Computed values

DFT (PBEsol) predicts that Au2 In1 Ni2 Pd1 (No. 156) (remark: doubtful: the cells may differ in a second way, such as a distortion that only some of them made, so their differences needn't come from the stated change) has a density of states within about 0.2 eV of the Fermi energy of 0.664 states/eV per atom.

PET-MAD-S 1.6 (machine-learned potential) gives Ag3 Au8 (No. 12) (under biaxial strain of -3% in the (001) plane) a volume per atom of 17.4 A^3/atom.

PET-OMat-S (machine-learned potential) predicts that Co3 Cu2 Ni2 (No. 160) has a volume per atom of 11.1 A^3/atom.

DFT (PBEsol) predicts that MnZn (P4/mmm) (on the lattice of MnAl) has a bulk modulus K of 117 GPa.

HSE06 hybrid DFT predicts that Hg1 Pb3 S6 Sn2 (No. 12) has a theoretical electronic band gap of 0.68 eV.

PET-OMAD-S (machine-learned potential) predicts that SnAu2SbBi2 (Cm) (remark: doubtful) has a volume per atom of 27.0 A^3/atom.

r2SCAN meta-GGA predicts that Ca2 Eu1 Sn4 (No. 71) has an isotropic aggregate V_P of 3.338 km/s, a transverse wave speed c_T in a polycrystalline solid of 1.739 km/s and an elastic-constant Debye temperature T_D of 184.7 K.

r2SCAN meta-GGA gives Bi3 Sc4 Te1 (No. 65) a volume per atom of 26.8 A^3/atom.

r2SCAN meta-GGA gives In1 Ru4 Zr5 (No. 123) a ΔH_f of -0.64 eV per atom.

PET-OMAD-S (machine-learned potential) gives Au6 Bi1 In5 (No. 155) (+3% strain applied along the [1-100] axis) a volume per atom of 22.5 A^3/atom.

r2SCAN meta-GGA gives tantalum(IV) oxide (No. 141) a ΔH_f of -2.78 eV per atom.

r2SCAN+rVV10+SOC predicts that Ge1 Hg8 (No. 139) (lattice parameters set to Au8Ge values) (remark: doubtful) has a density of states within about 0.2 eV of the Fermi energy of 0.250 states/eV per atom.